Simulation summary

1. Ba3EuPa2O9 in C2, No. 5: r²SCAN occupation n_6d per Pa atom 1.6, centroid of the occupied Pa 6d PDOS (E_VBM = 0) -6.24 eV, occupation n_5f per Pa atom 1.5, centroid of the occupied Pa 5f PDOS (E_VBM = 0) -5.00 eV, occupation n_2p per O atom 4.8, centroid of the occupied O 2p PDOS (E_VBM = 0) -5.22 eV
2. Ag3Au2Sn in Fddd, No. 70: r²SCAN occupation n_4d per Ag atom 9.8, mean energy of the filled silver 4d states measured from the Fermi level -4.95 eV, occupation n_5d per Au atom 9.8, mean energy of the filled gold 5d states measured from the Fermi level -4.55 eV, occupation n_5s per Sn atom 1.7, mean energy of the filled tin 5s states measured from the Fermi level -7.57 eV
3. BaPtAs in P-6m2, No. 187: r2SCAN+rVV10 occupation n_4p per As atom 4.1, mean energy of the filled arsenic 4p states measured from the Fermi level -2.89 eV
4. RbEuSiS4 in P212121: r2SCAN+rVV10 occupation n_3p per S atom 4.7, mean energy of the filled sulfur 3p states measured from the Fermi level -1.89 eV
5. CeTh3N4 in Cmmm, No. 65: r²SCAN occupation n_5d per Ce atom 1.7, mean energy of the filled cerium 5d states measured from the Fermi level -2.69 eV, occupation n_4f per Ce atom 1.1, mean energy of the filled cerium 4f states measured from the Fermi level -0.67 eV, occupation n_6d per Th atom 1.9, mean energy of the filled thorium 6d states measured from the Fermi level -2.99 eV
6. C10H16Cl5Cu3N4Se2 in C2/c: r2SCAN+rVV10 occupation n_2p per N atom 2.6, centroid of the occupied N 2p PDOS (E_VBM = 0) -7.36 eV, occupation n_1s per H atom 0.6, centroid of the occupied H 1s PDOS (E_VBM = 0) -7.49 eV, occupation n_3d per Cu atom 9.8, centroid of the occupied Cu 3d PDOS (E_VBM = 0) -1.09 eV
7. MoCr2PtN in P4/mmm, No. 123: r²SCAN occupation n_4d per Mo atom 5.0, mean energy of the filled molybdenum 4d states measured from the Fermi level -3.13 eV, occupation n_3d per Cr atom 4.8, mean energy of the filled chromium 3d states measured from the Fermi level -2.54 eV, occupation n_5d per Pt atom 8.9, mean energy of the filled platinum 5d states measured from the Fermi level -3.99 eV
8. AgZn2BO4 in I-42m: r²SCAN occupation n_2p per O atom 5.2, centroid of the occupied O 2p PDOS (E_VBM = 0) -4.17 eV
9. MgNi6As3P in P-6m2, No. 187: r²SCAN occupation n_3d per Ni atom 8.9, mean energy of the filled nickel 3d states measured from the Fermi level -2.42 eV, occupation n_4s per As atom 1.7, mean energy of the filled arsenic 4s states measured from the Fermi level -12.30 eV, occupation n_4p per As atom 3.9, mean energy of the filled arsenic 4p states measured from the Fermi level -4.87 eV
10. YRh4GaSn2 in R-3m: r²SCAN occupation n_4p per Ga atom 2.0, mean energy of the filled gallium 4p states measured from the Fermi level -4.35 eV, occupation n_5s per Sn atom 1.2, mean energy of the filled tin 5s states measured from the Fermi level -8.52 eV, occupation n_5p per Sn atom 2.6, mean energy of the filled tin 5p states measured from the Fermi level -3.82 eV
11. Rb2Mg2BiAs in P4mm, No. 99: r2SCAN+rVV10 occupation n_4s per As atom 1.8, centroid of the occupied As 4s PDOS (E_VBM = 0) -9.77 eV, occupation n_4p per As atom 4.9, centroid of the occupied As 4p PDOS (E_VBM = 0) -1.70 eV
12. Ti2PtCu in I4/mmm, No. 139: r²SCAN occupation n_3d per Ti atom 2.9, mean energy of the filled titanium 3d states measured from the Fermi level -1.91 eV, occupation n_5d per Pt atom 8.9, mean energy of the filled platinum 5d states measured from the Fermi level -4.19 eV, occupation n_3d per Cu atom 9.6, mean energy of the filled copper 3d states measured from the Fermi level -3.39 eV
13. MgMnAlS4 in Imma, No. 74: r²SCAN occupation n_3d per Mn atom 5.2, mean energy of the filled manganese 3d states measured from the Fermi level -3.62 eV, occupation n_3p per Al atom 1.7, occupation n_3p per S atom 4.9, mean energy of the filled sulfur 3p states measured from the Fermi level -3.40 eV
14. HoCrTeO6 in P-31c: r2SCAN+U occupation n_5p per Te atom 1.2, centroid of the occupied Te 5p PDOS (E_VBM = 0) -6.17 eV, occupation n_2p per O atom 5.0, centroid of the occupied O 2p PDOS (E_VBM = 0) -3.26 eV
15. Sc2IrGa5 in I4/mmm, No. 139: r²SCAN occupation n_4p per Ga atom 2.1, mean energy of the filled gallium 4p states measured from the Fermi level -3.84 eV
16. Fr3Co2Br8 in R-3m, No. 166: r2SCAN+U+rVV10 occupation n_3d per Co atom 7.3, mean energy of the filled cobalt 3d states measured from the Fermi level -3.11 eV, occupation n_4p per Br atom 5.6, mean energy of the filled bromine 4p states measured from the Fermi level -1.34 eV